{"formula": "3C-SiC", "sg": "F-43m", "case": "W migration by the interstitial mechanism, path: the lowest for long-range travel, charge +1", "xc": "DFT (PBEsol)", "remark": "not checked against measurements", "lowest principal component of the activation elastic dipole tensor, transition state minus the orientation average of the ground state (positive if the crystal expands) [eV]": -6.5, "second-largest eigenvalue of the migration dipole tensor P_sad − ⟨Pgs⟩, ground state averaged over its orientations, positive sign for dilation [eV]": -4.7, "largest principal value of the saddle-point elastic dipole tensor relative to the orientationally averaged ground-state dipole tensor (positive for lattice expansion) [eV]": 0.4}
{"formula": "beta-trisilicon tetranitride", "case": "migration of the silver interstitial, path: the lowest for long-range travel along one line, charge 0", "xc": "DFT (PBEsol)", "remark": "the supercell may bias an open shell's anisotropy; not checked against measurements", "lowest principal component of the activation elastic dipole tensor, transition state minus the orientation average of the ground state (positive if the crystal expands) [eV]": -0.7, "second-largest eigenvalue of the migration dipole tensor P_sad − ⟨Pgs⟩, ground state averaged over its orientations, positive sign for dilation [eV]": 0.3, "largest principal value of the saddle-point elastic dipole tensor relative to the orientationally averaged ground-state dipole tensor (positive for lattice expansion) [eV]": 0.3}